Simulation summary

PBEsol predicts that W₂AlN [P6₃/mmc] (in the unit cell of Ti₂AlN) has a D(E_F) of 0.825 states/eV per atom, an elastic stiffness constant C11 of 190.0 GPa, an elastic stiffness constant C12 of 187.4 GPa, an elastic stiffness constant C13 of 285.0 GPa, an elastic stiffness constant C33 of 342.1 GPa and an elastic stiffness constant C44 of 91.38 GPa.
LDA predicts that rock-salt YSe [Fm-3m] has a D(E_F) of 0.488 states/eV per atom and an avg. Fermi velocity v_F of 8.578 10⁵ m/s.
SCAN predicts that Bi [Fm-3m] has a D(E_F) of 0.705 states/eV per atom and an avg. Fermi velocity v_F of 12.63 10⁵ m/s.
LDA gives Si₂CGe [R3m] (+1.5% strain applied along the [0001] axis) a D(E_F) of 0.210 states/eV per atom, an avg. Fermi velocity v_F of 8.442 10⁵ m/s, an elastic strain energy of 2.031 meV/atom and a uniaxial tensile stress (negative in compression) of 3.389 GPa.
r2SCAN predicts that La₂TiAlS₆ [P4/mmm] has a D(E_F) of 0.423 states/eV per atom.
PBE predicts that beta-NiMn has a D(E_F) of 0.811 states/eV per atom, an avg. Fermi velocity v_F of 3.402 10⁵ m/s, a spin polarization near E_F of -65.94 % and a maximum site-projected spin moment of 3.429 μ_B.
PBEsol gives C15 TiCo₂ [Fd3̄m] (-1.5% strain applied along the [001] axis) a D(E_F) of 1.448 states/eV per atom, an elastic strain energy of 2.417 meV/atom and a uniaxial tensile stress (negative in compression) of -3.948 GPa.
PBE predicts that YB₅C [P4mm] has a D(E_F) of 0.258 states/eV per atom.